Simulation summary

ordered Hf0.5Zr0.5S0.5Se1.5 (Cm, monoclinic), freestanding sheet, 2 layers
functional: r²SCAN+D3(BJ)
remark: doubtful
ionization potential: 6.06 eV

VCo5Zn2 (I4/mmm, tetragonal)
functional: PBEsol
lattice parameter a: 3.592 Å
lattice constant c: 13.47 Å

Pd3Au (I4/mmm, tetragonal), (100) surface, 7.9 Å film
functional: MACE-MPA-0 (machine-learned potential)
surface energy σ: 1.43 J/m2

Mg2Ni3B (R-3m, rhombohedral)
functional: HSE06
DOS within ~0.4 eV of EF: 0.299 states/eV per atom

In6AlAs6Sb (R3m, rhombohedral), substitutional phosphorus on the arsenic site (P_As) (site 6 of 6), 5.56% P
functional: HSE06
calculated ε(lowest unoccupied) − ε(highest occupied): 0.070 eV

Y2Pd3RhGe4 (C222), Ni substituting for Pd (4-fold site), 1 in 9
functional: HISS
DOS within ~0.4 eV of EF: 0.347 states/eV per atom

Lu2O2Se (P63/mmc, hexagonal), neutral oxygen interstitial (O_i), 30-atom cell
functional: PBEsol
calculated width of the largest electronic gap close to EF: 1.312 eV
calculated ε(lowest unoccupied) − ε(highest occupied): 1.312 eV

CuNbO3 (P-1)
functional: r²SCAN
electron effective mass: 1.38 m₀